Computed values

InAlAsBi [Pm], neutral Bi-on-In antisite (site 1 of 2), 32-atom cell
functional: r²SCAN
mean outward shift of the defect site's first shell of neighbours: 0.154 Å
largest shift of a host atom: 0.304 Å

ordered InAs0.5Sb0.5 [R3m], neutral As_{Sb} center (site 2 of 2), 32-atom supercell
functional: PBEsol
mean outward shift of the defect site's first shell of neighbours: -0.121 Å
largest shift of a host atom: 0.131 Å

ordered Hg0.5Zn0.5S0.5Te0.5 [R3m], neutral Va_{Hg} center, 28-atom supercell
functional: PBE
mean outward shift of the defect site's first shell of neighbours: -0.118 Å
largest shift of a host atom: 0.225 Å

InGa2N3 [P3m1], neutral Va_{N} center (site 2 of 6), 36-atom supercell
functional: PBE
mean outward shift of the defect site's first shell of neighbours: -0.003 Å
largest shift of a host atom: 0.106 Å

Bi2Te3 [R-3m], neutral Va_{Bi} center, 35-atom supercell
functional: PBE+D3(BJ)
mean outward shift of the defect site's first shell of neighbours: -0.019 Å
largest shift of a host atom: 0.142 Å

Ru3Ga4 [P-1], neutral Va_{Ru} center (10-fold site), 35-atom supercell
functional: PBEsol
mean outward shift of the defect site's first shell of neighbours: -0.121 Å
largest shift of a host atom: 0.782 Å

WC-type TaC [P-6m2], neutral Ta vacancy, 36-atom cell
functional: LDA
mean outward shift of the defect site's first shell of neighbours: 0.171 Å
largest shift of a host atom: 0.182 Å

Ge2SbGaTe5 [P3m1], neutral Te_{Ga} center, 36-atom supercell
functional: rev-vdW-DF2
mean outward shift of the defect site's first shell of neighbours: 0.133 Å
largest shift of a host atom: 0.188 Å

ordered Sc0.75In0.25N [Cmmm], neutral Va_{Sc} center (site 1 of 2), 32-atom supercell
functional: PBEsol
mean outward shift of the defect site's first shell of neighbours: 0.160 Å
largest shift of a host atom: 0.161 Å

MnS [R-3m], neutral Va_{Mn} center, 28-atom supercell
functional: PBEsol
mean outward shift of the defect site's first shell of neighbours: 0.111 Å
largest shift of a host atom: 0.146 Å

cristobalite-type BAsO4 [I-4], neutral B vacancy, 30-atom cell
functional: PBE
mean outward shift of the defect site's first shell of neighbours: -0.073 Å
largest shift of a host atom: 0.732 Å

ordered W0.75Mo0.25S2 [Pmm2], neutral Mo_{S} center (site 3 of 4), 24-atom supercell
functional: rev-vdW-DF2
mean outward shift of the defect site's first shell of neighbours: -0.049 Å
largest shift of a host atom: 0.068 Å